First-principles data

PET-OMat-S (machine-learned potential) gives RuPdGe (P4/nmm) a C11 of 189.3 GPa, a C12 of 128.6 GPa, a C13 of 150.7 GPa, a C33 of 255.2 GPa and a C44 of -18.18 GPa.

PET-MAD-S 1.6 (machine-learned potential) predicts that Ag2PdAl (F-43m) has a C11 of 114.6 GPa, a C12 of 114.4 GPa and a C44 of 45.70 GPa.

LDA predicts that BiTaC2 (R3m) (remark: doubtful: the cell is unstable against strain in DFT) has a C11 of 211.4 GPa, a C12 of 90.26 GPa, a C13 of 16.20 GPa, a C33 of 45.22 GPa and a C44 of -12.40 GPa.

PET-OMat-S (machine-learned potential) gives VRuSi (F-43m) a C11 of 154.2 GPa, a C12 of 159.1 GPa and a C44 of 13.72 GPa.

PBEsol gives PdCoNi2 (F-43m) (remark: doubtful: the cell is unstable against strain in DFT) a C11 of 172.6 GPa, a C12 of 229.7 GPa and a C44 of 115.7 GPa.

PET-OMat-S (machine-learned potential) gives Ni3Cu3Si2 (R-3m) a C11 of 277.6 GPa, a C12 of 144.7 GPa, a C13 of 111.4 GPa, a C33 of 282.0 GPa and a C44 of 29.41 GPa.

PBE predicts that Sc2GaN3 (P-3m1) (on the lattice of Sc2InN3) has a C11 of 283.3 GPa, a C12 of 79.22 GPa, a C13 of 27.69 GPa, a C33 of 320.6 GPa and a C44 of 36.92 GPa.

PBE gives ordered CsCdCl1.5Br1.5 (P-6m2) a C11 of 19.54 GPa, a C12 of 7.37 GPa, a C13 of 4.66 GPa, a C33 of 30.89 GPa and a C44 of -0.98 GPa.